DFT results

Task: estimate the r²SCAN+rVV10 result for MgPbSe2 [R-3m].
Answer: volume 24.6 Å³/atom

Q: What does r²SCAN give for LiSAF (LiSrAlF6) [P-31c]?
A: The density is 3.43 g/cm³, the energy above competing phases is -2 meV/atom and the cohesive energy is 5.23 eV/atom.
As measured, it has a density of 3.45 g/cm³ (trigonal, 300 K).

Task: estimate the r²SCAN result for the (116) surface of TaPd2Pt [I4/mmm].
Answer: surface energy 2.22 J/m2

Task: estimate the r²SCAN+U result for gamma-nickel orthosilicate (temperature: 300, grain: 20) (remark: without scattering by spins).
Answer: lattice thermal conductivity in its best direction at 300 K by the Boltzmann equation in r2SCAN+U 28.06 W/(m K), mean lattice thermal conductivity with one isotope of each element at 300 K by the Boltzmann equation in r2SCAN+U 28.81 W/(m K), lattice thermal conductivity along a at 300 K by the Boltzmann equation in r2SCAN+U 28.06 W/(m K), lattice thermal conductivity along b at 300 K by the Boltzmann equation in r2SCAN+U 28.06 W/(m K) and lattice thermal conductivity along c at 300 K by the Boltzmann equation in r2SCAN+U 28.06 W/(m K)

Task: estimate the r²SCAN result for the (010) surface of Ag2AsCd2GaSe6 [Cm].
Answer: surface energy 0.22 J/m2

Q: What does r²SCAN+U+rVV10 give for vanadyl molybdate (VMoO5) [P4/n]?
A: The lowest optical vibration is 118 cm⁻¹.

Task: estimate the LDA result for iridium ditelluride (IrTe2) [P2/m].
Answer: net magnetic moment 0.00 μB/atom

Task: estimate the r²SCAN+rVV10 result for Bi2GaO5 [C2/c].
Answer: volume 14.5 Å³/atom

Task: estimate the r²SCAN result for Pd3B [Pnma].
Answer: formation energy -0.27 eV/atom

Q: What does HSE give for AgAlIn2Li2Te6 [I-42d]?
A: The calculated least direct gap is 2.07 eV.

Q: What does r²SCAN give for Al2Mo5Ru3 [P4/mmm]?
A: The density is 9.52 g/cm³, the energy above competing phases is 53 meV/atom, the cohesive energy is 5.71 eV/atom and the states at Fermi level is 0.41 per eV per atom.

Q: What does r²SCAN give for Ba2Ga2LaLuO8 [P21]?
A: The volume is 14.4 Å³/atom.

Task: estimate the r²SCAN+rVV10 result for InS2TaTl2 [R3m].
Answer: density 9.03 g/cm³, energy above competing phases 42 meV/atom, cohesive energy 4.29 eV/atom and states at Fermi level 0.34 per eV per atom

Q: What does r²SCAN give for ordered Sn0.25Ge0.75O2 [Immm]?
A: The lattice thermal conductivity along a at 300 K by the Boltzmann equation in r2SCAN is 29.41 W/(m K), the lattice thermal conductivity along b at 300 K by the Boltzmann equation in r2SCAN is 22.93 W/(m K), the lattice thermal conductivity along c at 300 K by the Boltzmann equation in r2SCAN is 15.65 W/(m K), the free path beyond which half of the heat is carried at 300 K by the Boltzmann equation in r2SCAN is 47.3 nm, the mean lattice thermal conductivity with one isotope of each element at 300 K by the Boltzmann equation in r2SCAN is 23.51 W/(m K) and the share of the heat-carrying phonons' scattering that is by four-phonon collisions at 300 K by the Boltzmann equation in r2SCAN is 4.0 %.

Task: estimate the r²SCAN result for the (10-11) surface of BGe2Os3Sc3 [P-6].
Answer: surface energy 2.03 J/m2

Q: What does r²SCAN give for Cu4NiZn4 [I4/mmm]?
A: The density is 8.72 g/cm³, the energy above competing phases is 30 meV/atom, the cohesive energy is 3.01 eV/atom and the states at Fermi level is 0.34 per eV per atom.